Calculated properties

HfSn2S6 (P-31m) by r²SCAN+rVV10 -> total magnetic moment per atom 0.0 μ_B/atom
Cu3PdTaTe4 (P-43m) by r²SCAN+rVV10 -> total magnetic moment per atom 0.0 μ_B/atom